## PbS (lead sulphide) (P2_1/m), (0 1 0) slab, 8.0 Å film
HSE06 results
VBM depth below vacuum: 5.1 eV
expt.: PbS (Fm-3m): ionisation energy 5 eV (photoemission threshold)

## (0 0 1)-oriented Ba2NbO4 surface (I4/mmm), 19.8 Å film
r²SCAN results
E_surf: 0.5 J m⁻²

## In5As2Sb3 (Cm)
PET-MAD-S 1.6+D3(BJ) (machine-learned potential) results
volume: 32 A^3/atom

## SnO2 (stannic oxide), atomically thin sheet
r²SCAN+D3(BJ) results
calculated widest band gap in the vicinity of the Fermi level: 3.381 eV
calculated energy of the lowest unoccupied state relative to the highest occupied state: 3.381 eV

## Hf2PtS3Se3 (Cm), atomically thin sheet, 2 layers
HSE06+D3 results
calculated Eg (direct): 1.562 eV

## Sc3PtZn3Si2 (P31m), neutral scandium vacancy defect, 27-atom cell, from the pure elements
r²SCAN results
formation energy E_f: 3.8 eV

## (11-20)-oriented Mg2Pb3S3Se2 surface (R3m), 6.0 Å film
HISS+SOC results
E_vac − E_CBM: 4.5 eV

## (1 1 0)-oriented L21 TaNi2Al surface, 8.4 Å film
r²SCAN results
average nearest-neighbor distance: 2.469 Å
slab thickness between the outermost nuclei: 6.393 Å
smallest interatomic separation: 2.459 Å

## AgBO2 (silver metaborate) (C2/c), (0 0 1) slab, 5.7 Å film
HSE12 results
VBM depth below vacuum: 7.8 eV

## (1 1 0)-oriented Cd2ZnSe3 surface (Cmc2_1), 8.2 Å film
GGA-PBEsol results
VBM depth below vacuum: 5.8 eV

## La4AuAg2Ga (R-3m)
GGA-PBEsol results
stiffness matrix element C33: 97.26 GPa
stiffness matrix element C44: 15.25 GPa
isotropic Poisson ratio (VRH): 0.380
aggregate compressional wave velocity VP: 3.186 km s⁻¹
transverse elastic wave velocity in the polycrystal: 1.400 km s⁻¹
elastic Debye temperature θD: 158.8 K

## TaTe2 (tantalum ditelluride) (P-6m2), atomically thin sheet, 2 layers
r²SCAN+D3(BJ) results
average nearest-neighbor distance: 2.792 Å
separation of the outermost nuclei along the surface normal: 10.54 Å
mean interlayer distance: 6.906 Å